DFT results

Q: What does DFT (PBEsol) give for a (100) film of KNa2VO4 (about 14 Å thick (on the ordered crystal's own axes), with Se for the outermost O)?
A: The ionization potential is 6.10 eV.